First-principles data

With transition-state theory on rev-vdW-DF2//r2SCAN+rVV10, we obtain for the reaction Ru(EtCp)* + H2 → RuH(EtCp)* + H* (with that H on an atom that held the fragment) on amorphous Ta2O5 with 4.7 OH per nm² after the reaction O-H* + Ru(EtCp)(NC4H4) → O-Ru(EtCp)* + pyrrole (1.27 nm² cell, gas at 10 Pa) (remark: not checked against measurements; one patch of a glass that a learned potential made; the product can fall back, so it assumes a further step that takes 1 s; the slab has a lower form; with estimated vibrations) a log10 of net reaction events per site per second at 150 °C, disregarding competing reactions of -16.7, a log10 of net reaction events per site per second at 250 °C, disregarding competing reactions of -15.7, a log10 of net reaction events per site per second at 350 °C, disregarding competing reactions of -15.1 and a log10 of net reaction events per site per second at 450 °C, disregarding competing reactions of -14.6.
Calculations on the reaction Ru(EtCp)* + H2 → RuH(EtCp)* + H* (with that H on an atom that held the fragment) on amorphous MoO3 with 4.1 OH per nm² (a model of molybdenum's native oxide), carrying the product of O-H* + Ru(EtCp)2 → O-Ru(EtCp)* + EtCpH (1.46 nm² cell, gas at 10 Pa) with transition-state theory on rev-vdW-DF2//r2SCAN+rVV10 (remark: not checked against measurements; from a constrained structure, not a true saddle; one patch of a glass that a learned potential made; the reference surface relaxed to a lower form; with estimated vibrations) yield a k_B T² d ln k/dT for the reaction from the adsorbed state at 250 °C of 0.79 eV, a log10 of the surface reaction rate constant relative to the adsorbed state, k in s⁻¹, T = 250 °C of 3.4, a lg(k_rev/s⁻¹), T = 250 °C of 7.8 and a log10 of forward reaction events per site per second at 250 °C, disregarding the reverse reaction of -3.9.
Calculations on the reaction Hf(NEtMe)4 → HfC12H32N4(H)* (in which the surface's O-H bond parts, with what it took from the surface in brackets; Hf(NEtMe)4 = tetrakis(ethylmethylamido)hafnium) at a full inhibitor layer of butylphosphonic acid (bound by BuPO3H2 + OH* → PC4H10O3* + H2O; 3.3 per nm²), less one molecule per cell, on amorphous HfO2 with 6.7 OH per nm² (1.19 nm² cell, gas at 10 Pa) with transition-state theory on rev-vdW-DF2//r2SCAN+rVV10 (remark: not checked against measurements; from a constrained structure, not a true saddle; one patch of a glass that a learned potential made; with estimated vibrations) yield a lg(k_rev/s⁻¹), T = 250 °C of 7.0.
Calculations on HfCl4 adsorbed on a full inhibitor layer of butylsilane (bound by SiH3(nBu) → SiC4H11* + ½ H2; 4.7 per nm²), less one molecule per cell, on clean W(110) (1.48 nm² cell, gas at 10 Pa) with transition-state theory on optB88-vdW//r2SCAN+rVV10 (remark: not checked against measurements; the reference layer relaxed to a lower form; with estimated vibrations) yield a log10 of the equilibrium fractional coverage by the intact molecule at 250 °C, ignoring reactions of -5.2.
With RPBE//r2SCAN+rVV10, we obtain for the reaction CH3O3S* → CH3O2S* + O* at a full inhibitor layer of methanesulfonic acid (bound by MeSO3H → CH3SO3* + ½ H2; 5.6 per nm²) on bare (100) face of TiN (1.78 nm² cell) (remark: r2SCAN+rVV10 missed its lab check on layers' densities and losses) an activation energy of 1.75 eV.
With rev-vdW-DF2//r2SCAN+rVV10, we obtain for the reaction [C2H3O2]* + Ta(NMe2)5 → NMe2* + [C2H3O2]Ta(NMe2)4* (Ta(NMe2)5 = pentakis(dimethylamido)tantalum) at a full inhibitor layer of acetic acid (bound by AcOH → C2H3O2* + ½ H2; 5.2 per nm²), less one molecule per cell, on bare TaN(100), cubic phase, distorted (1.54 nm² cell) (remark: not checked against measurements; its electronic state is in doubt; other bonds change too; the ideal slab's distortion is peculiar to this cell) a ΔE_rxn (separated reactants → adsorbed products) of 0.13 eV.
Calculations on the reaction Ru(EtCp)2 → C14H17Ru* + H* (by C-H scission; Ru(EtCp)2 = bis(ethylcyclopentadienyl)ruthenium) at a full inhibitor layer of (dimethylamino)trimethylsilane (bound by SiMe3(NMe2) → SiC5H14N* + ½ H2; 2.0 per nm²) on clean Rh(111) (0.99 nm² cell, gas at 10 Pa) with transition-state theory on r2SCAN+rVV10 (remark: not checked against measurements; r2SCAN+rVV10's magnetism here may be an artefact; with estimated vibrations) yield a lg(k_rev/s⁻¹), T = 250 °C of 6.0 and a log10 of the reaction probability per impingement at T = 250 °C of -4.1.
With rev-vdW-DF2//r2SCAN+rVV10, we obtain for the reaction RuO4 → RuO3* + O* on clean Cu(100) (1.01 nm² cell) (remark: r2SCAN+rVV10 missed its lab check on barriers; a higher saddle may lie on the way; the path was followed in a higher electronic state) an E_TS − E_IS, with the adsorbed state as initial state (IS) of 0.26 eV and a saddle-point energy relative to the isolated reactants of -2.37 eV.
With transition-state theory on rev-vdW-DF2//r2SCAN+rVV10, we obtain for H2 adsorbed on a full inhibitor layer of benzaldehyde (bound by benzaldehyde → C7H5O* + ½ H2; 2.5 per nm²) on bare Ru(0001) (1.57 nm² cell, gas at 10 Pa) (remark: r2SCAN+rVV10 missed its lab check on layers' densities and losses; includes a rearrangement of the surface) a log10 of the equilibrium fractional coverage by the intact molecule at 250 °C, ignoring reactions of -10.5.
With transition-state theory on r2SCAN+rVV10 (no better than guessing on published processes), we obtain for the initial uptake of Mo(CO)6 with no inhibitor on bare Mo(110) versus α-cristobalite SiO2(101) with 4.9 NH2 per nm² (precursor at 10 Pa) (remark: this method missed its lab check on sticking probabilities; first steps on ideal surfaces, not a film's selectivity; the slab has a lower form; this approach missed its lab check on selectivity; uptake on Mo(110) may be too high) a log10 of the uptake rate on Mo(110) over that on aminated cristobalite (150 °C) of 12.1, a log10 of the uptake rate on Mo(110) over that on aminated cristobalite (250 °C) of 10.6 and a log10 of the uptake rate on Mo(110) over that on aminated cristobalite (350 °C) of 9.5.
Calculations on the reaction C7H5O2* + H* → PhCOOH at a full inhibitor layer of benzoic acid (bound by PhCOOH + OH* → C7H5O2* + H2O; 4.5 per nm²) on non-crystalline Al2O3 with 7.2 surface OH groups per square nanometer (1.11 nm² cell) with r2SCAN+rVV10 (remark: one patch of a glass that a learned potential made; the saddle may be that of another motion; the slab has a lower form) yield a H–O separation at the saddle point for the bond that forms of 0.97 Å, a d_TS(O–H) of the bond cleaved in the reaction of 2.82 Å, a d_TS(O–Al) of the bond cleaved in the reaction of 2.05 Å, a TS imaginary frequency (lower bound) of 588 cm-1 and a ΔZPE‡ of -0.04 eV.
With transition-state theory on optB88-vdW//r2SCAN+rVV10 (no better than guessing on published processes), we obtain for the initial uptake of bis(ethylcyclopentadienyl)ruthenium with no inhibitor on bare TiC(100) versus methylated amorphous SiO2 (a model of SiOCH), with 2.8 Si-CH3 and 1.4 OH per nm² (precursor at 10 Pa) (remark: r2SCAN+rVV10 missed its lab check on sticking probabilities; first steps on ideal surfaces, not a film's selectivity; one patch of a glass that a learned potential made; the limits are for a further step that takes 1 s or no time; the slab may have a lower form; this approach missed its lab check on selectivity; uptake on SiOCH may be too high) a log₁₀ of uptake rate on TiC(100) over SiOCH (lower limit, 150 °C) of 1.7, a log₁₀ of uptake rate on TiC(100) over SiOCH (lower limit, 250 °C) of 3.5, a log₁₀ of uptake rate on TiC(100) over SiOCH (lower limit, 350 °C) of 2.1, an upper estimate of the log10 relative uptake rate, TiC (100) versus SiOCH, at 150 °C of 13.6, an upper estimate of the log10 relative uptake rate, TiC (100) versus SiOCH, at 250 °C of 10.1 and an upper estimate of the log10 relative uptake rate, TiC (100) versus SiOCH, at 350 °C of 7.6.
With transition-state theory on rev-vdW-DF2//r2SCAN+rVV10, we obtain for the reaction N-H* + Hf(NMe2)4 → N-Hf(NMe2)3* + HNMe2 (Hf(NMe2)4 = tetrakis(dimethylamido)hafnium) at a full inhibitor layer of octylphosphonic acid (bound by OctPO3H2 + NH2* → PC8H18O3* + NH3; 4.3 per nm²), less one molecule per cell, on a-Si3N4 with 4.3 NH2/nm² and 4.3 NH/nm² (1.16 nm² cell, gas at 10 Pa) (remark: not checked against measurements; from a constrained structure, not a true saddle; its edge-sharing tetrahedra may be unusually reactive; one patch of a glass that a learned potential made; the final products' energy is unknown; the reference layer relaxed to a lower form; the slab has a lower form; with estimated vibrations) a log10 of net reaction events per site per second at 150 °C, disregarding competing reactions of -66.5, a log10 of net reaction events per site per second at 250 °C, disregarding competing reactions of -55.1 and a log10 of net reaction events per site per second at 350 °C, disregarding competing reactions of -47.3.
Calculations on the reaction MoF6 → MoF4* + F* + F* at a full inhibitor layer of pyridine (bound by pyridine → C5H4N* + ½ H2; 4.6 per nm²), less one molecule per cell, on bare Mo(110) (1.54 nm² cell, gas at 10 Pa) with transition-state theory on rev-vdW-DF2//r2SCAN+rVV10 (remark: not checked against measurements; an unconfirmed saddle; the inhibitors move aside, over an unknown barrier; the product can fall back, so it assumes a further step that takes 1 s; with estimated vibrations) yield a log10 of net reaction events per site per second at 250 °C, disregarding competing reactions of 4.2, a log10 of net reaction events per site per second at 400 °C, disregarding competing reactions of 4.1 and a log10 of net reaction events per site per second at 550 °C, disregarding competing reactions of 4.0.
With r2SCAN+rVV10, we obtain for the reaction [C2H5O]* + MoCl5 → Cl* + [C2H5O]MoCl4* at a full inhibitor layer of ethanol (bound by EtOH → C2H5O* + ½ H2; 5.4 per nm²), less one molecule per cell, on bare Co(0001) (1.47 nm² cell) (remark: not checked against measurements; the reference layer relaxed to a lower form) a ΔE_rxn (separated reactants → adsorbed products) of -4.09 eV and a reaction energy from the separated reactants to the separated products of -0.55 eV.
With transition-state theory on r2SCAN+rVV10, we obtain for the reaction Mo(NMe2)3* + H2 → MoH(NMe2)2* + HNMe2 on AlN(0001), with NH2 on three in four of the top Al atoms and NH3 on the rest, carrying the product of N-H* + Mo(NMe2)4 → N-Mo(NMe2)3* + HNMe2 (1.00 nm² cell, gas at 10 Pa) (remark: not checked against measurements; the polar slab has an unscreened field; the precursor's own reaction is doubtful; the reference surface relaxed to a lower form) a k_B T² d ln k/dT for the reaction from the adsorbed state at 250 °C of 1.23 eV, a lg(A/s⁻¹) for the forward reaction of the adsorbed reactant, T = 250 °C of 9.9, a log10 of the surface reaction rate constant relative to the adsorbed state, k in s⁻¹, T = 250 °C of -1.9, a lg(k_rev/s⁻¹), T = 250 °C of 8.6 and a log10 of the reaction probability per impingement at T = 250 °C of -14.4.
With transition-state theory on HSE06-D3(BJ)//r2SCAN+rVV10, we obtain for the reaction O-H* + SiH2I2 → O-SiHI2* + H2 at a full inhibitor layer of (dimethylamino)trimethylsilane (bound by SiMe3(NMe2) + H* → SiC3H9* + C2H7N; 2.8 per nm²), less one molecule per cell, on amorphous SiO2 with 4.1 OH per nm² (1.45 nm² cell, gas at 10 Pa) (remark: not checked against measurements; a higher saddle may lie on the way; an unconfirmed saddle; one patch of a glass that a learned potential made; the slab has a lower form; with estimated vibrations) a log10 of the surface reaction rate constant relative to the adsorbed state, k in s⁻¹, T = 400 °C of -1.5.
With r2SCAN+rVV10, we obtain for the reaction MoOCl3* + H2 → MoHOCl2* + HCl on disordered RuO2 layer on Ru(0001), with 3.8 OH per nm² (a model of ruthenium's native oxide), carrying the product of O-H* + MoOCl4 → O-MoOCl3* + HCl (1.57 nm² cell) (remark: not checked against measurements; one patch of a glass that a learned potential made) an E_TS − E_IS, with the adsorbed state as initial state (IS) of 1.02 eV, a saddle-point energy relative to the isolated reactants of 0.89 eV, a ΔE_rxn (separated reactants → adsorbed products) of 0.76 eV, a reaction energy from the separated reactants to the separated products of 1.02 eV and an energy cost of desorbing the volatile by-product of 0.26 eV.
Calculations on the reaction Ru(EtCp)* + H2 → RuH* + EtCpH on amorphous WO3 with 4.1 OH per nm² (a model of tungsten's native oxide), carrying the product of O-H* + Ru(EtCp)(dmpd) → O-Ru(EtCp)* + Hdmpd (1.46 nm² cell, gas at 10 Pa) with transition-state theory on r2SCAN+rVV10 (remark: not checked against measurements; a lower path may exist; one patch of a glass that a learned potential made; the precursor's own reaction is doubtful; with estimated vibrations) yield a k_B T² d ln k/dT for the reaction from the adsorbed state at 250 °C of 1.14 eV, a lg(A/s⁻¹) for the forward reaction of the adsorbed reactant, T = 250 °C of 13.1, a log10 of the surface reaction rate constant relative to the adsorbed state, k in s⁻¹, T = 250 °C of 2.1, a lg(k_rev/s⁻¹), T = 250 °C of 7.4 and a log10 of forward reaction events per site per second at 250 °C, disregarding the reverse reaction of -4.5.
With transition-state theory on rev-vdW-DF2//r2SCAN+rVV10 (no better than guessing on published processes), we obtain for the initial uptake of triisobutylaluminium with no inhibitor on adsorbate-free W(110) against non-crystalline Si3N4 with 4.3 NH2 and 4.3 NH per square nanometre (precursor at 10 Pa) (remark: this method missed its lab check on sticking probabilities; first steps on ideal surfaces, not a film's selectivity; one patch of a glass that a learned potential made; the slab has a lower form; this approach missed its lab check on selectivity; uptake on Si3N4 is rough; uptake on W(110) may be too high) an orders of magnitude by which uptake on W(110) is faster than on Si3N4 at 150 °C of 0.0 and an orders of magnitude by which uptake on W(110) is faster than on Si3N4 at 350 °C of 4.4.
Calculations on the reaction Ru(C6H6)(chd·H)* + H2 → RuH(C6H6)* + chd·H2 on Si(100)-(2×1), with one H on each dimer atom, carrying the product of Si-H* + Ru(C6H6)(chd) → Si-Ru(C6H6)(chd·H)* (1.18 nm² cell) with rev-vdW-DF2//r2SCAN+rVV10 (remark: not checked against measurements; a higher saddle may lie on the way; a lower path may exist; the saddle covers only part of the step) yield an E_TS − E_IS, with the adsorbed state as initial state (IS) of 0.96 eV and a saddle-point energy relative to the isolated reactants of 0.88 eV.
With transition-state theory on optB88-vdW//r2SCAN+rVV10 (no better than guessing on published processes), we obtain for the initial uptake of MoF6 with no inhibitor on Si0.5Ge0.5(100), with OH on each dimer's Si and H on its Ge, on alternate sides of the row versus amorphous Si3N4 with 4.3 NH2 and 4.3 NH per nm² (precursor at 10 Pa) (remark: r2SCAN+rVV10 missed its lab check on sticking probabilities; first steps on ideal surfaces, not a film's selectivity; one patch of a glass that a learned potential made; the slab has a lower form; this approach missed its lab check on selectivity) a base-10 logarithm of the ratio of the uptake rate on hydroxylated SiGe to that on Si3N4 at 250 °C of 0.3 and a base-10 logarithm of the ratio of the uptake rate on hydroxylated SiGe to that on Si3N4 at 400 °C of 0.9.
Calculations on the reaction O-H* + MoO2Cl2 → O-MoO2Cl* + HCl at a full inhibitor layer of aniline (bound by aniline + OH* → C6H6N* + H2O; 3.6 per nm²), less one molecule per cell, on wz-CoO(0001) with 5.7 bridging OH nm⁻², as a model of the native oxide on cobalt (1.40 nm² cell, gas at 10 Pa) with transition-state theory on rev-vdW-DF2//r2SCAN+rVV10 (remark: not checked against measurements; the reference layer relaxed to a lower form; this method nearly closes the oxide's gap; with estimated vibrations) yield a log10 of the surface reaction rate constant relative to the adsorbed state, k in s⁻¹, T = 400 °C of 3.0.
Calculations on H2 adsorbed on hydroxylated monoclinic ZrO2(-111), with 4.5 bridging OH per nm², carrying the product of O-H* + Ru(dmpd)2 → O-Ru(dmpd)* + Hdmpd (1.33 nm² cell, gas at 10 Pa) with transition-state theory on ωB97M-V//r2SCAN+rVV10 (remark: not checked against measurements; includes a rearrangement of the surface; the precursor's own reaction is doubtful) yield a log10 of the equilibrium fractional coverage by the intact molecule at 250 °C, ignoring reactions of -6.8.